In$_{4}$Ba$_{3}$O$_{9}$ in R32; r2SCAN0; theoretical energy gap: 4.32 eV